DFT results

Calculations on ZrFe$_2$Pd$_9$ (P4/mmm, tetragonal) with PBEsol+SOC yield a magnetic moment of 0.71 μB per atom.

Calculations on calcium pyrotantalate (Ca$_2$Ta$_2$O$_7$) (Fd$\bar{3}$m, cubic) with MACE-MPA-0 (machine-learned potential) yield a longitudinal speed of sound in a polycrystal of 6.567 km/s, a transverse speed of sound in a polycrystal of 3.880 km/s and an elastic Debye temperature of 539.2 K.

With DFT-r2SCAN, we obtain for KAgC$_2$ (P4$_2$/mmc, tetragonal) a bulk modulus of 28 GPa.

Calculations on WTi$_2$Si$_2$C$_5$ (R3m, rhombohedral) (external pressure of 7.5 GPa) with PET-OMAD-S (machine-learned potential) yield a volume of 11.4 Å³ per atom.